anatase (TiO2), substitutional Mn impurity at the Ti site, spin-5/2 center with net charge -2 and nearly D2d geometry | r2SCAN on HSE06 geometries | net spin magnetization summed over all Mn sites 4.41 electrons | net spin magnetization summed over all O sites 0.27 electrons | net spin magnetization summed over all Ti sites 0.33 electrons